First-principles data

At the revTPSS level, V6IrSi [Pm-3] shows an enthalpy of formation of -0.5 eV atom⁻¹.